Crystal & Space group & Functional & Result \\
\hline
La₆Ag₅Al & Cmmm, #65 & r2SCAN & mean interband ε2 from 800 to 2500 nm 33 \\
Ru₃Rh & P6₃/mmc, #194 & r2SCAN & plasma frequency 7.50 eV; rms Fermi velocity 5.90 ×10⁵ m/s; resistivity times mean free path 5.44 ×10⁻¹⁶ Ω m²; lowest plasma frequency 7.22 eV; highest plasma frequency 8.04 eV; resistivity times mean free path along best axis 4.54 ×10⁻¹⁶ Ω m² \\
Y₃ThRu₄ & R3̄m, #166 & r2SCAN & reflectance (450 nm) 43 %; reflectance (550 nm) 45 %; reflectance (633 nm) 51 %; reflectance (650 nm) 51 % \\
TiCl₃ & C2/m, #12 & r2SCAN+U+rVV10 & mean electron effective mass 13.00 electron masses \\
Rh4CuGe2 & R-3m & r2SCAN & absorption of a small sphere in water (400 to 700 nm) 18 μm²/μm³; absorption of a small sphere in water (700 to 1350 nm) 6.7 μm²/μm³ \\
KCdZn₂(BO₃)₂F & P3̄1c, #163 & r2SCAN shifted to the HSE06 gap & refractive index at long wavelengths 1.65; electronic permittivity 2.74; refractive index at 589 nm 1.67; birefringence at long wavelengths 0.069; birefringence at 589 nm 0.074; Abbe number 54 \\
CaZn₂ & Fd3̄m, #227 & r2SCAN & interband ε2 (0.5 eV) 62; interband ε2 (0.75 eV) 31; interband ε2 (1 eV) 26; interband ε2 (1.25 eV) 37; interband ε2 (1.5 eV) 28; interband ε2 (2 eV) 7.1 \\
Rh₄PdPt₅ & P4/mmm, #123 & r2SCAN & unscreened plasma energy of free electrons 6.33 eV; least unscreened plasma energy over polarisations 5.34 eV; plasmonic quality −ε1/ε2 at 633 nm 1.1; sunlight absorbed by an opaque piece 18 %; daylight through a 10 nm film 15 %; width of hyperbolic range 0.00 eV \\
Pd2AlSn4 & R-3m & r2SCAN & unscreened plasma energy of free electrons 5.43 eV; least unscreened plasma energy over polarisations 5.08 eV; lowest plasmon 13.95 eV; plasmonic quality −ε1/ε2 at 633 nm 0.27; sunlight absorbed by an opaque piece 30 %; daylight through a 10 nm film 14 % \\
La3YIn12 & P4/mmm & r2SCAN & field gradient Vzz (Y) -1.94 ×10²¹ V/m²; field gradient's asymmetry (Y) 0.00 \\
CdSnO3 & Pnma & r2SCAN & electron density of states mass 0.20 m_e; effective density of conduction states at 300 K 2.2e+18 per cm³; distance to the next conduction band 3.61 eV; hole mass 2.6 m_e; hole density of states mass 2.8 m_e; effective density of valence states at 300 K 1.2e+20 per cm³ \\
Zr₃Nb₂Sn₃ & P6₃/mcm, #193 & r2SCAN & mean Bader basin volume (Zr) 18.6 Å³; mean Bader basin volume (Nb) 17.6 Å³; mean Bader basin volume (Sn) 26.7 Å³ \\
EuFe₄Cm₃O₁₂ & Pm, #6 & r2SCAN+U & sizes of spin moments (with spin-orbit coupling, Eu) 5.99 μB; sizes of spin moments (with spin-orbit coupling, Fe) 3.92 μB; sizes of spin moments (with spin-orbit coupling, Cm) 6.17 μB; net spin moment (with spin-orbit coupling) 12.83 μB per formula unit \\
RaCuCmS₃ & Cmcm, #63 & r2SCAN+rVV10 & electron mass (along a) 0.39 m_e; electron mass (along b) 0.72 m_e; electron mass (along c) 0.92 m_e \\
K₂WF₆ & P4₂/mnm, #136 & r2SCAN+U shifted to the HSE06 gap & refractive index at long wavelengths 1.45; electronic permittivity 2.10; refractive index at 589 nm 1.46; birefringence at long wavelengths 0.008; birefringence at 589 nm 0.009; onset of direct absorption at 1 per μm 6.35 eV \\
Zr₅Zn₂ & C2/c, #15 & r2SCAN & plasma frequency 1.72 eV; rms Fermi velocity 1.96 ×10⁵ m/s; resistivity times mean free path 35.8 ×10⁻¹⁶ Ω m²; lowest plasma frequency 1.63 eV; highest plasma frequency 1.79 eV; resistivity times mean free path along best axis 34.0 ×10⁻¹⁶ Ω m² \\